First-principles data

TaIrCo4 (No. 216), -1.5% biaxial strain in the (001) plane by DFT (r2SCAN) => N(E) within ~0.2 eV of E_F 0.912 states/eV per atom, spin polarisation near the Fermi level -52.27 %, maximum local spin moment 1.898 μ_B
SnHg4SeTe4 (Imm2) by HISS+SOC => computed minimum direct energy gap 1.210 eV, hole conductivity effective mass (directional harmonic mean) 1.327 mₑ
WTi2Mo2C5 (R3m), -2.4% biaxial strain in the (0001) plane by DFT (r2SCAN) => strain component in the direction normal to (0001) 2.021 %
Co7Sn (Fm-3m) by SCAN => N(E) within ~0.2 eV of E_F 0.491 states/eV per atom, spin polarisation near the Fermi level -19.69 %, maximum local spin moment 1.671 μ_B
C2H7N3O2 (P-1), at 2 GPa by r2SCAN+D3(BJ) => lowest zone-center optical phonon frequency (negative if imaginary) 85.62 1/cm
Ti5Zn2Al (No. 139) by hybrid DFT (HSE06) => computed bandgap energy 0.0 eV
PtNiGe2 (No. 6), +2.4% biaxial strain in the (100) plane by DFT (r2SCAN) => N(E) within ~0.4 eV of E_F 0.293 states/eV per atom, E(ε) − E(0) 11.34 meV per atom, half-trace of the in-plane stress tensor (compression negative) 4.975 GPa
MnFe11Ag4Pd2Ni2 (No. 107) by DFT (r2SCAN) => heat of formation 0.1 eV per atom